Computed values

crystal  symmetry  system  theory  remark  highest zone-center phonon frequency [cm-1]
NaBaHgBi  F-43m  -  PET-MAD-S 1.6 (machine-learned potential)  without LO-TO splitting  114
monoclinic GaCl₂I  C2/m  under 1.5 GPa  rVV10  without LO-TO splitting  388
hexagonal CrNi₂  P6₃/mmc  cell parameters taken from CrRh₂  PBEsol  without LO-TO splitting  231
cubic Ca₂HgGe  Fm-3m  -  PBEsol  without LO-TO splitting  185
Cs3Au2I  Immm  -  r2SCAN  without LO-TO splitting  84
trigonal GeSnS₃Te  P3m1  -1.5% biaxial strain parallel to (0001)  r²SCAN+D3(BJ)  without LO-TO splitting  364
monoclinic ordered GaAs₀.₅Sb₀.₅  Cm  +3% uniaxial deformation along [100]  PET-OMat-S (machine-learned potential)  without LO-TO splitting  232
rhombohedral YInTe₂  R-3m  -  SevenNet-l3i5 (machine-learned potential)  without LO-TO splitting  139